DFT results

DFT-PBEsol run on NdRh2Si2 (I4/mmm), (100) surface, 4.1 Å film finished: mean NN distance = 2.450 Å, z_max − z_min of the slab's atomic positions = 2.181 Å, shortest interatomic distance = 2.325 Å
DFT-PBEsol run on strontium disilicide, (001) slab, thickness ~8 Å, Ga replacing the outermost Si atoms finished: mean NN distance = 2.663 Å, distance between the outermost atomic planes = 6.520 Å, distance from a substituent to the closest unsubstituted atom of the slab = 2.411 Å